Within r2SCAN meta-GGA, a Co<sub>Ru</sub> center in Ru is found to have a local moment of the impurity atom of 1.5 Bohr magnetons and a total magnetization change on defect formation of 1.4 Bohr magnetons.

Within r2SCAN meta-GGA, a defect pair of substitutional vanadium and a vacancy in Cu (minimum-energy geometry along the jump path) is found to have a local moment of the impurity atom of 2.0 Bohr magnetons and a total magnetization change on defect formation of 2.8 Bohr magnetons.

A Hf<sub>Co</sub> center in hcp Co (No. 194) was studied in RPBE, where its local moment of the impurity atom equals -0.4 Bohr magnetons and its total magnetization change on defect formation equals -4.5 Bohr magnetons.